Computed values

Within r2SCAN+rVV10, In13P11S3 [No. 143] is found to have a density of 4.62 g/cm³, an energy above competing phases of 46 meV/atom and a cohesive energy of 3.45 eV/atom. Cs4BaI6 [R-3c] was studied in SCAN, where its density equals 3.96 g/cm³. V9Co3Ni4B18N18Cl32 [No. 156] was studied in r2SCAN meta-GGA, where its density equals 2.76 g/cm³, its energy above competing phases equals 20 meV/atom and its cohesive energy equals 5.12 eV/atom. Within r2SCAN meta-GGA, the platinum fluoride PtF2 [No. 14] is found to have a density of 8.86 g/cm³, an energy above competing phases of 338 meV/atom and a cohesive energy of 3.34 eV/atom. the scandium indium nitride Sc4InN5 [No. 139] was studied in r2SCAN meta-GGA, where its density equals 4.60 g/cm³, its energy above competing phases equals 353 meV/atom and its cohesive energy equals 5.66 eV/atom. the nickel germanide Ni9Ge [No. 123] was studied in r2SCAN meta-GGA, where its density equals 9.30 g/cm³, its energy above competing phases equals 9 meV/atom, its cohesive energy equals 4.66 eV/atom and its states at Fermi level equals 0.96 per eV per atom. Within r2SCAN+U, MnFeF6 [C2/c] is found to have a density of 3.70 g/cm³. Within r2SCAN meta-GGA, the aluminum titanium oxide Al2TiO5 [No. 15] (spin polarisation off) is found to have a density of 4.11 g/cm³ and a cohesive energy of 6.55 eV/atom. As measured, Al2TiO5 (Cmcm) has a density of 3.68 g/cm³ (theoretical full density).